Formula & Space group & Theory & K$_{0}$ [GPa] \\
\hline
MgZnSe$_{2}$ & Pna2$_{1}$ & DFT-PBEsol & 55 \\